First-principles data

Calculations on the etch step (*N)SiF3 + CHF3(g) → *N(CHF2) + SiF4(g) (CHF3 breaking the last Si-N back bond; once the site has reacted with 2 HF) on amorphous Si3N4 with F and NH surface densities of 4.3 and 4.3 nm⁻², respectively (at the Si that starts bonded to F at 1.57, F at 1.58, F at 1.58 and N at 1.67 Å, whose 1.67 Å bond breaks, 1.16 nm² cell) with transition-state theory on HSE06-D3(BJ)//r2SCAN+rVV10 (remark: r2SCAN+rVV10 missed its lab check on barriers; its edge-sharing tetrahedra may be unusually reactive; one patch of a glass that a learned potential made; one site of one small amorphous model; the surface is metastable, as it has a lower form) yield a log10 of the rate of crossing the barrier in s⁻¹ (from the gas at 1 Torr, per free site, 25 °C) of -44.9, a log10 of the rate of crossing the barrier in s⁻¹ (from the gas at 1 Torr, per free site, 250 °C) of -25.3, a log10 of the rate of crossing the barrier in s⁻¹ (from the gas at 1 Torr, per free site, 600 °C) of -14.7, a log10 of the rate constant of crossing the barrier in s⁻¹ (from the adsorbed state, 25 °C) of -39.2, a log10 of the rate constant of crossing the barrier in s⁻¹ (from the adsorbed state, 250 °C) of -17.8 and a log10 of the rate constant of crossing the barrier in s⁻¹ (from the adsorbed state, 600 °C) of -6.3.
Calculations on the reaction Fe(CO)5 → Fe(CO)4* + CO (neutral ligand's displacement) on SiO2(101) surface (α-cristobalite) bearing 4.9 OH/nm² as single silanols (1.63 nm² cell) with transition-state theory on rev-vdW-DF2//r2SCAN+rVV10 (remark: not checked against measurements) yield a log10 of the rate of crossing the barrier in s⁻¹ (from the gas at 1 Torr, per free site, 100 °C) of -14.4, a log10 of the rate of crossing the barrier in s⁻¹ (from the gas at 1 Torr, per free site, 200 °C) of -11.0, a log10 of the rate of crossing the barrier in s⁻¹ (from the gas at 1 Torr, per free site, 300 °C) of -8.8, a log10 of the rate of crossing the barrier in s⁻¹ (from the gas at 1 Torr, per free site, 400 °C) of -7.2, a log10 of the rate constant of crossing the barrier in s⁻¹ (from the adsorbed state, 100 °C) of -7.2 and a log10 of the rate constant of crossing the barrier in s⁻¹ (from the adsorbed state, 200 °C) of -2.9.
Calculations on the etch step (*Si)SiF3 + H2O(g) → *SiH + SiF3(OH)(g) (H2O breaking the last Si-Si back bond; once the site has reacted with 2 F2) on Si(110) surface with each topmost Si atom bonded to one F atom (1.25 nm² cell) with transition-state theory on r2SCAN+rVV10 (remark: this method missed its lab check on barriers) yield a log10 of the rate of crossing the barrier in s⁻¹ (from the gas at 1 Torr, per free site, 25 °C) of -10.5, a log10 of the rate of crossing the barrier in s⁻¹ (from the gas at 1 Torr, per free site, 250 °C) of -5.6, a log10 of the rate of crossing the barrier in s⁻¹ (from the gas at 1 Torr, per free site, 600 °C) of -2.9, a log10 of the rate constant of crossing the barrier in s⁻¹ (from the adsorbed state, 25 °C) of -5.4 and a log10 of the rate constant of crossing the barrier in s⁻¹ (from the adsorbed state, 250 °C) of 0.8.
With transition-state theory on RPBE//r2SCAN+rVV10, we obtain for the reaction H2Se(g) → SeH* + H* (dissociative adsorption; SeH goes to the Ge adatom and H to the Ge rest atom) at an adatom and the nearest rest atom (bare Ge and bare Ge) on clean Ge(111)-2x2, adatom model (1.66 nm² cell) (remark: r2SCAN+rVV10 missed its lab check on barriers) a log10 of the rate of crossing the barrier in s⁻¹ (from the gas at 1 Torr, per free site, 300 °C) of 0.4, a log10 of the rate of crossing the barrier in s⁻¹ (from the gas at 1 Torr, per free site, 400 °C) of 0.6 and a log10 of the rate of crossing the barrier in s⁻¹ (from the gas at 1 Torr, per free site, 500 °C) of 0.8.